First-principles data

Crystal  Space group  Method  Result  experimental value
YAB (yttrium aluminium borate)  -  r2SCAN  electronic contribution to the dielectric constant from r2SCAN 3.08  -
trigonal HgI₂Mg  P3̄m1, no. 164  r²SCAN+rVV10  enthalpy of formation -0.83 eV/atom  -
TiMn2Pt3Sb3  Cc  r2SCAN  V/N 20.1 Å³/atom  -
tetragonal NaLiSO₄ (sodium lithium sulfate)  I4̄, no. 82  r2SCAN  volumetric mass density 2.52 g/cc; signed distance to the hull of all other phases (positive above) 24 meV/atom; cohesion energy 4.41 eV/atom  NaLiSO4 (hexagonal, P31c): density 2.54 g/cm³